Computed values

At the MACE-MPA-0 (machine-learned potential) level, Al3GaSe3S2 in Cm (remark: doubtful: the cell and its end members may not have kept one structure) shows an energy of mixing from Al4Se3S2 and Ga4Se3S2 in the C2/m structure of -19.57 meV/atom.
At the DFT (PBEsol) level, tetragonal BiGaPd2Ti2 in I-42d, No. 122 shows a bulk modulus of 125 GPa.
At the LDA (VWN) level, a (100)-oriented surface of tetragonal Al2CuNiRu in I4mm, No. 107 (5.9 Å film) shows a density of states within about 0.2 eV of the Fermi level of 0.782 states/eV per atom.
According to DFT (PBEsol), cubic ordered InSb0.25P0.75 in P-43m, No. 215 has an energy of formation of -0.13 eV per atom.
According to hybrid DFT (HSE06), cubic RhFeNb6 in Pm-3, No. 200 has a density of states within about 0.4 eV of the Fermi level of 0.493 states/eV per atom.
According to MACE-MPA-0 (machine-learned potential), GdAgSi in P-62m (remark: without LO-TO splitting) has a top optical phonon of 259 cm⁻¹.
According to hybrid DFT (HSE06), hexagonal Ni3Pd3GeSi2 in P-62m, No. 189 has a computed band gap of 0.00 eV.
At the r2SCAN+SOC level, vanadium on the Nb site in rhombohedral Nb2TaC2 in R-3m, No. 166 (1 in 14) (remark: doubtful: it includes the strain energy of another functional's geometry) shows a substitution energy of 0.32 eV.
According to MGGAC, monoclinic AlGa2AsTe3 in Cm, No. 8 (remark: doubtful) has a mean electron mass of 0.31 electron masses.
According to DFT (r2SCAN), monoclinic TiTaP2 in Pc, No. 7 has an energy of formation of -1.05 eV per atom.
According to hybrid DFT (HSE06), the (100) surface of Cs2ZnSnTe4 in I-42m (4.5 Å film) has a surface energy of 0.16 J/m².
At the hybrid DFT (HSE06) level, a (110)-oriented surface of tetragonal Mo4W5Ta in P4/mmm, No. 123 (4.5 Å film) (remark: doubtful: it includes the strain energy of another functional's geometry) shows a surface energy of 3.36 J/m².
According to PET-OMat-S (machine-learned potential), orthorhombic Co5Fe2Si in Pbam, No. 55 has a shear modulus (Hill average) of 93.51 GPa, a Young's modulus (Hill average) of 240.3 GPa, a Poisson's ratio (Hill average) of 0.285, a longitudinal speed of sound in a polycrystal of 6.167 km/s, a transverse speed of sound in a polycrystal of 3.382 km/s and an elastic Debye temperature of 504.3 K.
At the r2SCAN+SOC level, a (110)-oriented surface of cubic SrBaSi in F-43m, No. 216 (8.2 Å film) (remark: doubtful) shows a work function of 2.68 eV.
At the evGW0@r2SCAN level, tetragonal GeS2 in P42/nmc, No. 137 shows a computed widest gap near the Fermi level of 2.921 eV and a computed gap between filled and empty levels of 2.921 eV. Measurements on GeS2 (amorphous) find an optical gap of 3.07 eV (298 K, Tauc gap).
At the r2SCAN+SOC level, a neutral In vacancy defect in cubic InNaGe in F-43m, No. 216 (24-atom cell) shows a density of states within about 0.4 eV of the Fermi level of 0.261 states/eV per atom.
At the BEEF-vdW level, ZrBi in P213 shows a density of states within about 0.4 eV of the Fermi level of 0.523 states/eV per atom.
According to HISS, the (10-11) surface of Zr2N2Se in P63/mmc (12.2 Å film) has an ionization potential of 6.37 eV.
At the DFT (r2SCAN) level, Zr2PtNiGe4 in Pm shows a density of states within about 0.4 eV of the Fermi level of 0.417 states/eV per atom.
According to HISS, monoclinic Al2MgGeO6 in C2/c, No. 15 has a mean electron mass of 0.47 electron masses.
According to r2SCAN+rVV10, rhombohedral Cu4Ni3Co in R3m, No. 160 (remark: doubtful: it includes the strain energy of another functional's geometry) has an energy of formation of 0.05 eV per atom.
According to r2SCAN+D3(BJ)-ATM, As on the O site (next to 1 V) in cubic V2ZrO7 in Pa-3, No. 205 (1 in 28) (remark: doubtful: it includes the strain energy of another functional's geometry) has a substitution energy of 5.72 eV.
At the vdW-DF-cx level, a neutral N vacancy defect in tetragonal AlGa2BN4 in P-42m, No. 111 (32-atom cell) shows a net spin moment of the cell of 0.999 μB and a largest spin moment on one atom of 0.197 μB.
At the hybrid DFT (HSE06) level, Sb substituting for Cu in L10 AuCu in P4/mmm (1 in 16) shows a density of states within about 0.4 eV of the Fermi level of 0.230 states/eV per atom.